Relaxed structures from a DFT study of CF4 adsorbed on Ge(100)-(2×1), with one Cl on each dimer atom

They can include metastable forms and reference structures, such as a clean host or a free molecule. Learned potentials proposed many of the starting structures, and made any amorphous part.

A slab (CCl8F4Ge56H16), relaxed in r2SCAN+rVV10 with the first 32 atoms held:
85
Lattice="11.3135 0 0 0 11.3135 0 0 0 28" pbc="T T F"
H 3.676 0.848 5.005
H 9.331 0.846 5
H 4.809 1.98 5.005
H 10.467 1.982 5
H 0.846 3.675 5
H 6.505 3.676 5.005
H 1.982 4.811 5
H 7.637 4.809 5.005
H 3.675 6.503 5
H 9.333 6.505 5.005
H 4.811 7.639 5
H 10.465 7.637 5.005
H 0.848 9.333 5.005
H 6.503 9.331 5
H 1.98 10.465 5.005
H 7.639 10.467 5
Ge 2.828 0 5.937
Ge 8.485 0 5.937
Ge 0 2.828 5.937
Ge 5.657 2.828 5.937
Ge 2.828 5.657 5.937
Ge 8.485 5.657 5.937
Ge 0 8.485 5.937
Ge 5.657 8.485 5.937
Ge 1.414 1.414 7.351
Ge 7.071 1.414 7.351
Ge 4.243 4.243 7.351
Ge 9.899 4.243 7.351
Ge 1.414 7.071 7.351
Ge 7.071 7.071 7.351
Ge 4.243 9.899 7.351
Ge 9.899 9.899 7.351
Ge 11.294 0.019 8.757
Ge 2.809 2.848 8.757
Ge 8.505 2.809 8.757
Ge 0.019 5.638 8.758
Ge 5.638 5.677 8.757
Ge 2.848 8.466 8.757
Ge 8.466 8.504 8.758
Ge 5.676 11.294 8.757
Ge 4.242 1.413 10.092
Ge 7.071 4.243 10.092
Ge 9.9 7.071 10.094
Ge 1.414 9.899 10.094
Ge 9.9 1.414 10.242
Ge 1.414 4.242 10.242
Ge 4.243 7.072 10.242
Ge 7.072 9.899 10.242
Ge 2.828 0 11.467
Ge 5.657 2.828 11.464
Ge 8.485 5.657 11.467
Ge 0 8.486 11.469
Ge 8.486 0 11.697
Ge 0 2.828 11.696
Ge 2.828 5.658 11.694
Ge 5.657 8.486 11.696
Ge 1.477 1.351 13.009
Ge 7.008 1.479 13.006
Ge 4.305 4.18 13.004
Ge 9.837 4.306 13.008
Ge 7.135 7.01 13.008
Ge 1.352 7.134 13.009
Ge 9.963 9.837 13.012
Ge 4.181 9.964 13.009
Ge 5.135 0.527 14.259
Ge 3.35 2.309 14.259
Ge 7.963 3.352 14.26
Ge 6.179 5.134 14.256
Ge 10.793 6.179 14.262
Ge 9.008 7.961 14.263
Ge 2.309 9.006 14.263
Ge 0.525 10.79 14.265
Cl 5.657 0.016 16.28
Cl 2.83 2.827 16.28
Cl 8.479 2.833 16.282
Cl 5.648 5.647 16.276
Cl 0.001 5.66 16.282
Cl 2.84 8.477 16.28
Cl 8.479 8.468 16.285
Cl 0.005 11.31 16.285
F 5.731 8.766 18.216
F 4.559 7.122 18.99
F 6.715 7.084 19.152
C 5.644 7.86 19.178
F 5.565 8.467 20.351

A slab (CCl8F4Ge56H16), relaxed in r2SCAN+rVV10 with the first 32 atoms held:
85
Lattice="11.3135 0 0 0 11.3135 0 0 0 28" pbc="T T F"
H 3.676 0.848 5.005
H 9.331 0.846 5
H 4.809 1.98 5.005
H 10.467 1.982 5
H 0.846 3.675 5
H 6.505 3.676 5.005
H 1.982 4.811 5
H 7.637 4.809 5.005
H 3.675 6.503 5
H 9.333 6.505 5.005
H 4.811 7.639 5
H 10.465 7.637 5.005
H 0.848 9.333 5.005
H 6.503 9.331 5
H 1.98 10.465 5.005
H 7.639 10.467 5
Ge 2.828 0 5.937
Ge 8.485 0 5.937
Ge 0 2.828 5.937
Ge 5.657 2.828 5.937
Ge 2.828 5.657 5.937
Ge 8.485 5.657 5.937
Ge 0 8.485 5.937
Ge 5.657 8.485 5.937
Ge 1.414 1.414 7.351
Ge 7.071 1.414 7.351
Ge 4.243 4.243 7.351
Ge 9.899 4.243 7.351
Ge 1.414 7.071 7.351
Ge 7.071 7.071 7.351
Ge 4.243 9.899 7.351
Ge 9.899 9.899 7.351
Ge 11.294 0.019 8.757
Ge 2.809 2.848 8.757
Ge 8.504 2.809 8.757
Ge 0.019 5.637 8.758
Ge 5.638 5.676 8.758
Ge 2.848 8.466 8.757
Ge 8.466 8.504 8.758
Ge 5.676 11.294 8.758
Ge 4.242 1.414 10.093
Ge 7.071 4.242 10.093
Ge 9.899 7.07 10.094
Ge 1.415 9.9 10.092
Ge 9.899 1.415 10.242
Ge 1.414 4.242 10.243
Ge 4.242 7.071 10.242
Ge 7.071 9.899 10.242
Ge 2.828 0 11.467
Ge 5.656 2.829 11.466
Ge 8.486 5.656 11.468
Ge 0.001 8.485 11.466
Ge 8.485 0.001 11.695
Ge 0 2.829 11.697
Ge 2.828 5.657 11.697
Ge 5.656 8.485 11.696
Ge 1.477 1.351 13.009
Ge 7.007 1.477 13.006
Ge 4.306 4.18 13.009
Ge 9.836 4.306 13.012
Ge 7.133 7.006 13.007
Ge 1.351 7.134 13.008
Ge 9.963 9.838 13.005
Ge 4.179 9.962 13.009
Ge 5.135 0.522 14.262
Ge 3.351 2.306 14.261
Ge 7.962 3.348 14.262
Ge 6.179 5.134 14.264
Ge 10.79 6.182 14.264
Ge 9.006 7.965 14.256
Ge 2.306 9.007 14.262
Ge 0.522 10.79 14.262
Cl 5.654 0.002 16.282
Cl 2.83 2.828 16.282
Cl 8.487 2.804 16.274
Cl 0.002 5.672 16.285
Cl 5.648 5.665 16.279
Cl 2.827 8.488 16.283
Cl 8.476 8.505 16.27
Cl 0.001 11.307 16.283
F 8.48 5.484 18.203
F 7.337 7.099 19.078
C 8.419 6.345 19.206
F 9.497 7.113 19.197
F 8.359 5.683 20.351

A slab (CCl8F4Ge56H16), relaxed in r2SCAN+rVV10 with the first 32 atoms held:
85
Lattice="11.3135 0 0 0 11.3135 0 0 0 28" pbc="T T F"
H 3.676 0.848 5.005
H 9.331 0.846 5
H 4.809 1.98 5.005
H 10.467 1.982 5
H 0.846 3.675 5
H 6.505 3.676 5.005
H 1.982 4.811 5
H 7.637 4.809 5.005
H 3.675 6.503 5
H 9.333 6.505 5.005
H 4.811 7.639 5
H 10.465 7.637 5.005
H 0.848 9.333 5.005
H 6.503 9.331 5
H 1.98 10.465 5.005
H 7.639 10.467 5
Ge 2.828 0 5.937
Ge 8.485 0 5.937
Ge 0 2.828 5.937
Ge 5.657 2.828 5.937
Ge 2.828 5.657 5.937
Ge 8.485 5.657 5.937
Ge 0 8.485 5.937
Ge 5.657 8.485 5.937
Ge 1.414 1.414 7.351
Ge 7.071 1.414 7.351
Ge 4.243 4.243 7.351
Ge 9.899 4.243 7.351
Ge 1.414 7.071 7.351
Ge 7.071 7.071 7.351
Ge 4.243 9.899 7.351
Ge 9.899 9.899 7.351
Ge 11.294 0.019 8.757
Ge 2.809 2.848 8.757
Ge 8.504 2.809 8.757
Ge 0.019 5.637 8.758
Ge 5.638 5.676 8.758
Ge 2.848 8.466 8.757
Ge 8.466 8.504 8.758
Ge 5.676 11.294 8.757
Ge 4.242 1.414 10.093
Ge 7.071 4.242 10.093
Ge 9.899 7.071 10.094
Ge 1.415 9.9 10.092
Ge 9.899 1.415 10.242
Ge 1.414 4.242 10.243
Ge 4.242 7.071 10.242
Ge 7.071 9.899 10.242
Ge 2.828 0 11.467
Ge 5.656 2.828 11.466
Ge 8.486 5.656 11.468
Ge 0.001 8.485 11.466
Ge 8.485 0.001 11.695
Ge 0 2.829 11.697
Ge 2.828 5.657 11.697
Ge 5.656 8.485 11.696
Ge 1.477 1.351 13.009
Ge 7.007 1.477 13.007
Ge 4.306 4.179 13.009
Ge 9.836 4.306 13.012
Ge 7.133 7.006 13.008
Ge 1.351 7.134 13.009
Ge 9.963 9.837 13.005
Ge 4.179 9.962 13.009
Ge 5.135 0.522 14.262
Ge 3.351 2.306 14.262
Ge 7.963 3.348 14.262
Ge 6.179 5.134 14.264
Ge 10.791 6.181 14.264
Ge 9.006 7.965 14.256
Ge 2.306 9.007 14.262
Ge 0.522 10.79 14.262
Cl 5.654 0.002 16.283
Cl 2.83 2.828 16.282
Cl 8.488 2.806 16.275
Cl 0.003 5.671 16.286
Cl 5.649 5.665 16.279
Cl 2.827 8.488 16.283
Cl 8.478 8.505 16.271
Cl 0.002 11.308 16.283
F 8.492 5.489 18.214
F 7.296 7.078 19.065
C 8.39 6.347 19.216
F 9.451 7.138 19.232
F 8.319 5.682 20.359

A slab (CCl8F4Ge56H16), relaxed in r2SCAN+rVV10 with the first 32 atoms held:
85
Lattice="11.3135 0 0 0 11.3135 0 0 0 28" pbc="T T F"
H 3.676 0.848 5.005
H 9.331 0.846 5
H 4.809 1.98 5.005
H 10.467 1.982 5
H 0.846 3.675 5
H 6.505 3.676 5.005
H 1.982 4.811 5
H 7.637 4.809 5.005
H 3.675 6.503 5
H 9.333 6.505 5.005
H 4.811 7.639 5
H 10.465 7.637 5.005
H 0.848 9.333 5.005
H 6.503 9.331 5
H 1.98 10.465 5.005
H 7.639 10.467 5
Ge 2.828 0 5.937
Ge 8.485 0 5.937
Ge 0 2.828 5.937
Ge 5.657 2.828 5.937
Ge 2.828 5.657 5.937
Ge 8.485 5.657 5.937
Ge 0 8.485 5.937
Ge 5.657 8.485 5.937
Ge 1.414 1.414 7.351
Ge 7.071 1.414 7.351
Ge 4.243 4.243 7.351
Ge 9.899 4.243 7.351
Ge 1.414 7.071 7.351
Ge 7.071 7.071 7.351
Ge 4.243 9.899 7.351
Ge 9.899 9.899 7.351
Ge 11.293 0.021 8.757
Ge 2.808 2.849 8.756
Ge 8.503 2.81 8.757
Ge 0.019 5.639 8.757
Ge 5.636 5.678 8.757
Ge 2.847 8.467 8.756
Ge 8.464 8.506 8.756
Ge 5.675 11.296 8.758
Ge 4.241 1.416 10.092
Ge 7.07 4.245 10.093
Ge 9.899 7.075 10.091
Ge 1.414 9.901 10.091
Ge 9.898 1.417 10.242
Ge 1.414 4.245 10.241
Ge 4.241 7.074 10.242
Ge 7.07 9.902 10.242
Ge 2.826 0.002 11.465
Ge 5.653 2.832 11.466
Ge 8.485 5.661 11.463
Ge -0.001 8.489 11.466
Ge 8.482 0.005 11.695
Ge 11.312 2.833 11.694
Ge 2.825 5.662 11.696
Ge 5.653 8.491 11.695
Ge 1.475 1.355 13.003
Ge 7.005 1.482 13.008
Ge 4.302 4.185 13.007
Ge 9.836 4.312 13.005
Ge 7.134 7.015 13.002
Ge 1.349 7.139 13.01
Ge 9.96 9.842 13.005
Ge 4.178 9.969 13.01
Ge 5.131 0.532 14.265
Ge 3.344 2.313 14.258
Ge 7.96 3.358 14.254
Ge 6.177 5.144 14.252
Ge 10.786 6.186 14.261
Ge 9.004 7.971 14.257
Ge 2.301 9.017 14.26
Ge 0.518 10.799 14.258
Cl 5.661 0.015 16.285
Cl 11.304 0.011 16.275
Cl 2.792 2.84 16.267
Cl 8.486 2.832 16.273
Cl 5.656 5.692 16.263
Cl 11.301 5.668 16.282
Cl 2.817 8.506 16.283
Cl 8.482 8.505 16.272
F 5.402 3.018 18.217
F 6.976 4.216 19.091
F 7.084 2.058 19.179
C 6.27 3.103 19.212
F 5.619 3.117 20.365
